Calculated properties

Calculations on Zn<sub>2</sub>InPN<sub>4</sub> [Pmn2<sub>1</sub>] with r2SCAN+rVV10 yield an atomic volume of 11 Å^3/atom. Calculations on a Be interstitial defect in mercury cadmium sulfide HgCd<sub>4</sub>S<sub>5</sub> [R3m] with the study of a defect in DD-RSH-CAM (with r2SCAN+rVV10's lattice and size correction) yield a DD-RSH-CAM donor ionization energy of 0.15 eV and a depth of the deepest CTL from the closest band edge (DD-RSH-CAM functional) of 0.15 eV. Calculations on InSiTe3 [P-31m] with DFT (r2SCAN) yield a bulk elastic modulus of 19 GPa. Calculations on a neutral Zn vacancy in barium zinc tin sulfide BaZnSnS<sub>4</sub> [Fdd2] (zinc chemical potential at its upper limit) with DFT (r2SCAN) yield a formation enthalpy of 3.9 eV. With r2SCAN+rVV10, we obtain for the (110) face of barium indium iodide Ba<sub>4</sub>InI<sub>3</sub> [Pm-3m] a γ<sub>surf</sub> of 0.5 J/m2. Calculations on DyCoSn [Pnma] with r2SCAN+rVV10 yield a bulk elastic modulus of 81 GPa. With r2SCAN+rVV10, we obtain for the (010) face of Bi<sub>24</sub>AuSb<sub>7</sub>S<sub>48</sub> [P1] a γ<sub>surf</sub> of 0.3 J/m2. With hybrid DFT (HSE06), we obtain for CuSn2Sb3 [Cc] a calculated electronic band gap of 0.0 eV. Calculations on substitutional Si on the P site in beryllium diphosphide [C2/c] with r2SCAN, against HSE06's band edges yield a deepest defect energy level (above the VBM or below the CBM, whichever is closer) of 0.70 eV. Calculations on Ca<sub>4</sub>SeS<sub>3</sub> [Pm-3m] with DFT (r2SCAN) yield a D<sub>calc</sub> of 2.92 g/cm^3, an energy relative to competing phases of 13 meV per atom and a cohesive energy per atom of 4.88 eV per atom. With DFT (r2SCAN), we obtain for intermetallic VCu<sub>63</sub> [Fm-3m] a ΔE<sub>f</sub> of 0.0 eV per atom. Calculations on the yttrium manganese boride YMnB [P4/nmm] with DFT (r2SCAN) yield a D<sub>calc</sub> of 5.11 g/cm^3, an energy relative to competing phases of 50 meV per atom, a cohesive energy per atom of 4.83 eV per atom and a D(E<sub>F</sub>) of 0.53 per eV per atom. With r2SCAN, with faces that a learned potential relaxed and DFT didn't, we obtain for Nb<sub>6</sub>Fe<sub>7</sub> μ phase a formation energy of a 5 nm nanoparticle from MLIP-relaxed slabs (no DFT relaxation) of 0.297 eV per atom. With DFT (r2SCAN), we obtain for the calcium lead platinum oxide Ca<sub>7</sub>PbPt<sub>24</sub>O<sub>48</sub> [Cmmm] a G of 69 GPa and a Young's modulus of 186 GPa. Calculations on intermetallic MnAl<sub>2</sub> [Immm] with DFT (r2SCAN) yield an atomic volume of 14 Å^3/atom. Calculations on the strontium silver germanide SrAg<sub>6</sub>Ge<sub>2</sub> [P4/mmm] with DFT (r2SCAN) yield a D<sub>calc</sub> of 8.23 g/cm^3, an energy relative to competing phases of 29 meV per atom, a cohesive energy per atom of 3.15 eV per atom and a D(E<sub>F</sub>) of 0.29 per eV per atom. With DFT (r2SCAN), we obtain for the lanthanum thallium nitride La<sub>7</sub>Tl<sub>3</sub>N<sub>2</sub> [Cmmm] a D<sub>calc</sub> of 8.04 g/cm^3, an energy relative to competing phases of 38 meV per atom, a cohesive energy per atom of 4.49 eV per atom and a D(E<sub>F</sub>) of 0.73 per eV per atom. Calculations on iron tetraboride [Pnnm] with DFT (r2SCAN) yield a ΔE<sub>f</sub> of -0.1 eV per atom. With hybrid DFT (HSE06), we obtain for SrRhTeO6 [P312] a calculated electronic band gap of 1.8 eV. With DFT (r2SCAN), we obtain for the radium scandium oxide Ra<sub>2</sub>Sc<sub>2</sub>O<sub>5</sub> [Pbam] a magnetic moment per atom of 0.0 μ_B/atom. Calculations on CsCuPdSe5 [P21/m] with r2SCAN+rVV10 yield a D<sub>calc</sub> of 5.50 g/cm^3, an energy relative to competing phases of -4 meV per atom and a cohesive energy per atom of 3.37 eV per atom. With DFT (r2SCAN), we obtain for CaAl2Si2-type BaMg2As2 [P-3m1] a ΔE<sub>f</sub> of -1.2 eV per atom. With r2SCAN+rVV10, we obtain for chalcopyrite MgSnAs<sub>2</sub> (elements: metals) a minimum swap energy ΔE<sub>swap</sub> over pairs of unlike atoms of 0.79 eV. With DFT (r2SCAN), we obtain for intermetallic Rh<sub>7</sub>Al [Fm-3m] a calculated electronic band gap of 0.0 eV. Calculations on Nd3SbO7 [Cmcm] with DD-r2SCANH (remark: 4f levels left out) yield a DD-r²SCANH E<sub>g</sub>(min. direct) − E<sub>g</sub>(fundamental) of 0.29 eV. With RPBE, we obtain for the (101) face of L10 iron palladium a ΔE_N (RPBE) of 0.26 eV. With DFT (r2SCAN), we obtain for the titanium gallium antimonide Ti<sub>6</sub>GaSb [Pm-3] an atomic volume of 17 Å^3/atom. With DFT (r2SCAN), we obtain for the (110) face of CsSbS<sub>2</sub> [P2<sub>1</sub>/c] a γ<sub>surf</sub> of 0.1 J/m2. Calculations on the (011) surface of Mg2AgAl [Cmcm] with DFT (r2SCAN) yield an electron work function of 4.0 eV. With DFT (r2SCAN), we obtain for the (0001) face of calcium aluminum nitride Ca<sub>3</sub>AlN<sub>3</sub> [P6<sub>3</sub>/m] a VBM depth below vacuum of 4.1 eV. Calculations on intermetallic FeCo<sub>6</sub>Al<sub>5</sub> [P-3m1] with DFT (r2SCAN) yield a D<sub>calc</sub> of 6.62 g/cm^3, an energy relative to competing phases of 20 meV per atom, a cohesive energy per atom of 4.72 eV per atom and a D(E<sub>F</sub>) of 0.35 per eV per atom. Calculations on scheelite-type sodium yttrium molybdate [I-4] with DFT (r2SCAN) yield a magnetic moment per atom of 0.0 μ_B/atom.